formula & symmetry & system & method & remark & result \\
\hline
Hf$_{2}$ZrNbN$_{4}$ & R-3m & - & rVV10 & doubtful & density of states within about 0.4 eV of the Fermi energy 0.353 states/eV per atom \\
CrB$_{2}$ (chromium diboride) & P6$_{3}$/mmc & neutral B self-interstitial (B$_{\mathrm{i}}$), supercell of 48 atoms & DFT-PBEsol & - & density of states within about 0.4 eV of the Fermi energy 0.338 states/eV per atom \\
PtAuAgZn & P4mm & Fe-on-Pt substitution (FePt), substitution level 1/8 & r2SCAN+rVV10 & - & density of states within about 0.4 eV of the Fermi energy 0.293 states/eV per atom; spin polarization P close to the Fermi level -9.80 %; total spin moment m$_{s}$ of the cell 3.242 μB; largest local magnetic moment (spin contribution) 3.203 μB \\
Mg$_{14}$GaSn & P4/mmm & neutral O at an interstitial site (O$_{\mathrm{i}}$), supercell of 32 atoms & DFT-PBEsol & - & density of states within about 0.4 eV of the Fermi energy 0.395 states/eV per atom \\
MnCo2 & Fd-3m & - & HSE12 & doubtful: the cell isn't fully relaxed & density of states within about 0.4 eV of the Fermi energy 0.344 states/eV per atom; spin polarization P close to the Fermi level -44.50 %; largest local magnetic moment (spin contribution) 4.189 μB \\
Ir4Ni & R-3m & Ag substituting for Ni, 1 in 7 & DFT (LDA) & - & density of states within about 0.4 eV of the Fermi energy 1.146 states/eV per atom \\
Ba$_{2}$Ir$_{2}$SnSi & P4mm & - & hybrid DFT (HSE06) & - & density of states within about 0.4 eV of the Fermi energy 0.478 states/eV per atom \\
CoAl2 & P4/mmm & neutral Al-on-Co antisite, 24-atom cell & DFT-PBEsol & - & density of states within about 0.4 eV of the Fermi energy 0.493 states/eV per atom \\
ZrNbCN & P3m1 & Hf-on-Zr substitution (HfZr) (site 3 of 3), 16.7% Hf doping & DFT-PBEsol & - & density of states within about 0.4 eV of the Fermi energy 0.286 states/eV per atom \\
NbAu2 & I4/mmm & - & DFT (LDA) & - & density of states within about 0.4 eV of the Fermi energy 0.697 states/eV per atom \\
Sn$_{3}$SiGe$_{4}$ & Cm & neutral missing Sn atom (VSn) (site 1 of 6), supercell of 48 atoms & DFT (r2SCAN) & doubtful: a label or description may not fit the structure that was computed & density of states within about 0.4 eV of the Fermi energy 0.136 states/eV per atom \\
YbCu$_{4}$Al$_{8}$ & Immm & neutral Cu-on-Al antisite defect (CuAl) (10-fold site), supercell of 26 atoms & hybrid DFT (HSE06) & - & density of states within about 0.4 eV of the Fermi energy 0.198 states/eV per atom \\
Cu3Au-type NbIr$_{3}$ & - & Mg-on-Ir substitution (MgIr), substitution level 1/24 & DFT-PBEsol & - & density of states within about 0.4 eV of the Fermi energy 0.444 states/eV per atom \\
NbSe$_{2}$ (niobium diselenide) & P-6m2 & Sn-on-Se substitution (SnSe) (site 4 of 4), substitution level 1/24 & r2SCAN+D3(BJ) & - & density of states within about 0.4 eV of the Fermi energy 0.629 states/eV per atom \\
CaLa$_{3}$Te$_{4}$ & Cmmm & neutral missing Te atom (VTe) (next to 2 Ca and 4 La), supercell of 32 atoms & DFT-PBEsol & - & density of states within about 0.4 eV of the Fermi energy 0.651 states/eV per atom \\
Ir$_{3}$Ni$_{4}$ & I4/mmm & neutral missing Ir atom (VIr) (next to 8 Ir and 4 Ni), supercell of 35 atoms & DFT-PBEsol & doubtful: the average over energy may be far from the value at the Fermi level itself, and can even change the other way & density of states within about 0.4 eV of the Fermi energy 1.583 states/eV per atom \\